| Crystal | Symmetry | Case | Method | Remark | Surface energy σ [J m-2] |
|---|---|---|---|---|---|
| YCo4B (10-11) surface | P6/mmm, No. 191 | - | DFT-r2SCAN | - | 2.18 |
| SrYScHf2N5 (10-17) surface | R3m, No. 160 | - | DFT-r2SCAN | - | 1.41 |
| gamma-Ge3N4 | Fd-3m | (311) surface | DFT-r2SCAN | may be polar | 2.21 |
| Ba2Sc8In2Ga2O3 (001) surface | I4/mmm, No. 139 | - | DFT-r2SCAN | - | 0.22 |
| CaMo2SiO4(PO4)2 (111) surface | C2/c, No. 15 | - | r2SCAN+rVV10 | - | 0.99 |
| MnGeSb2 (312) surface | I-42d, No. 122 | - | r2SCAN+rVV10 | may be polar | 0.67 |
| Li2BaSrSb2 | Pmc21 | (010) surface | DFT-r2SCAN | - | 0.61 |
| Y2Ni2Sn | Immm | (013) surface, no spin | DFT-r2SCAN | - | 1.36 |